First-principles data

compound	case	theory	remark	result
reaction MoCp2Cl2* → MoCpCl2* + (Cp)* on Mo(110) precovered with 14.3 Zn per nm²	supercell area of 1.75 nm²	rev-vdW-DF2	this method missed its lab check on clean surfaces' barriers; the path may rise further; only an estimate, as no saddle converged	activation barrier relative to the adsorbed reactant 1.55 eV; transition-state energy relative to the gas-phase reactant 0.32 eV
the reaction Rh(cyclo[C(CHCH3)CHCHCHCH])(cod)* → Rh(cod)* + cyclo[C(CHCH3)CHCHCHCH]* on Rh(211)	cod: 1,5-cyclooctadiene	rev-vdW-DF2	this method missed its lab check; a bond is so stretched that an adsorbate may be little more than its pieces; an adsorbate's ring lies on the surface, and has nearly left its metal	activation barrier relative to the adsorbed reactant 0.28 eV
reaction NiCp(NO)* → Ni(cyclo[CCHCHCHCH])(NO)* + H* on Al-terminated NiAl(100)	-	RPBE//rev-vdW-DF2	an adsorbate's ring lies on the surface, and has nearly left its metal; it probably has a faster way to split	activation barrier relative to the adsorbed reactant 1.17 eV
step CH3OH* → CH3O* + H* on TMM-precovered Ru(0001) (2.9 TMM/nm²)	1.02 nm² cell, tmm: trimethylenemethane	rev-vdW-DF2	this method missed its lab check on clean surfaces' barriers	activation barrier relative to the adsorbed reactant 0.82 eV; transition-state energy relative to the separately adsorbed products 1.33 eV; transition-state energy relative to the gas-phase reactant 0.56 eV